{"formula": "Ta3Nb2Ru3", "sg": "Cmmm, orthorhombic", "xc": "DFT-PBEsol", "DOS near EF (about ±0.2 eV) [states/eV per atom]": 0.698}
{"formula": "ordered Sr0.5Ca0.5P2", "sg": "C2, monoclinic", "xc": "HSE12", "remark": "doubtful: the k-mesh, or the interpolation on it, may be too coarse", "DOS near EF (about ±0.2 eV) [states/eV per atom]": 0.145}
{"formula": "Y4HfRh5", "sg": "P4/mmm, tetragonal", "xc": "LAK", "DOS near EF (about ±0.2 eV) [states/eV per atom]": 0.461}
{"formula": "LaCrRh6", "sg": "P4/mmm, tetragonal", "xc": "SCAN", "DOS near EF (about ±0.2 eV) [states/eV per atom]": 0.890}
{"formula": "CrPt4Ni3", "sg": "I4/mmm", "case": "-3.6% uniaxial strain along [001]", "xc": "TM", "DOS near EF (about ±0.2 eV) [states/eV per atom]": 1.163, "spin polarisation in the vicinity of the Fermi level [%]": -16.99, "largest single-site spin moment (m_max) [Bohr magnetons]": 2.268}
{"formula": "Cu2InBi", "sg": "P4mm", "case": "on the lattice of Ni2InBi", "xc": "optPBE-vdW", "DOS near EF (about ±0.2 eV) [states/eV per atom]": 0.350, "avg. Fermi velocity vF [10⁵ m/s]": 9.481}
{"formula": "PbSn2ZnTe4", "sg": "P2/m", "xc": "vdW-DF-C09", "DOS near EF (about ±0.2 eV) [states/eV per atom]": 0.173}
{"formula": "MnP-type zirconium monotelluride", "xc": "LAK", "DOS near EF (about ±0.2 eV) [states/eV per atom]": 0.384}